DFT results

r²SCAN predicts that LuMoO4Cl (P-1) has a calculated band gap of 3.22 eV.